Task: estimate the r²SCAN result for YCoAl2 (Cmcm).
Answer: energy of formation -0.49 eV per atom

Task: estimate the r2SCAN+rVV10 result for AlAg2BSe4 (No. 82).
Answer: energy of formation -0.41 eV per atom

Q: What does r²SCAN give for SrPd2Sb2 (P4/nmm)?
A: The energy of formation is -0.83 eV per atom.

Task: estimate the r2SCAN+rVV10 result for Bi2GeS4 (R3m).
Answer: energy of formation -0.32 eV per atom

Q: What does r²SCAN give for AlPtBa2 (No. 38)?
A: The energy of formation is -0.61 eV per atom.

Q: What does r²SCAN give for La2GdSi2 (P4/mbm)?
A: The energy of formation is -0.74 eV per atom.

Q: What does r2SCAN+rVV10 give for SnInNaO4 (No. 26)?
A: The energy of formation is -1.96 eV per atom.

Task: estimate the r2SCAN+rVV10 result for ZnAlPSe (R3m).
Answer: energy of formation -0.77 eV per atom

Q: What does r²SCAN give for Al5FeTc4 (No. 47)?
A: The energy of formation is -0.29 eV per atom.

Q: What does r²SCAN give for La5B4N9 (No. 57)?
A: The energy of formation is -1.57 eV per atom.

Q: What does r2SCANh give for Al2Te4O11 (No. 14)?
A: The energy of formation is -1.72 eV per atom.

Task: estimate the r²SCAN result for Hf4S (P2/c).
Answer: energy of formation -0.62 eV per atom

Task: estimate the r²SCAN result for Co6H (No. 162).
Answer: energy of formation 0.04 eV per atom

Task: estimate the HSE06 result for Al7BN8 (No. 8).
Answer: energy of formation -1.35 eV per atom

Task: estimate the r²SCAN result for NiZr3H (No. 63).
Answer: energy of formation -0.34 eV per atom

Task: estimate the r²SCAN result for Zn2YBaGe2 (No. 164).
Answer: energy of formation -0.66 eV per atom

Q: What does r²SCAN give for SiBrCl2 (No. 12)?
A: The energy of formation is -1.17 eV per atom.

Task: estimate the r²SCAN result for LaIrGeSi2 (I4mm).
Answer: energy of formation -0.86 eV per atom

Task: estimate the r2SCANh result for TaBaO3 (No. 221).
Answer: energy of formation -3.13 eV per atom

Task: estimate the r²SCAN result for Ta2Se2S (No. 11).
Answer: energy of formation -0.96 eV per atom

Q: What does r2SCAN+U give for tetragonal MoFeSr2O6 (No. 87)?
A: The energy of formation is -2.55 eV per atom.

Task: estimate the r2SCAN+rVV10 result for ScSbTe3 (R3m).
Answer: energy of formation -0.77 eV per atom

Q: What does r²SCAN give for TiVC (I-42d)?
A: The energy of formation is -0.63 eV per atom.

Q: What does r2SCAN+D4 give for Sb4Cl13F7 (No. 1)?
A: The energy of formation is -1.45 eV per atom.

Task: estimate the r²SCAN result for PdSrP (No. 194).
Answer: energy of formation -1.12 eV per atom

Task: estimate the r2SCAN+rVV10 result for Tl3HgRh (No. 12).
Answer: energy of formation 0.04 eV per atom

Task: estimate the HSEsol result for Mg3ZnTe4 (P-43m).
Answer: energy of formation -0.90 eV per atom

Q: What does r2SCANh give for BaGe2O5 (No. 14)?
A: The energy of formation is -2.22 eV per atom.

Q: What does r²SCAN give for Ca3GaN3 (C2/m)?
A: The energy of formation is -0.91 eV per atom.

Q: What does r²SCAN give for TiPt8 (I4/mmm)?
A: The energy of formation is -0.49 eV per atom.

Q: What does r²SCAN give for SnTl3Ba2 (No. 8)?
A: The energy of formation is -0.53 eV per atom.

Q: What does r²SCAN give for InMg2BiN4 (No. 31)?
A: The energy of formation is -0.20 eV per atom.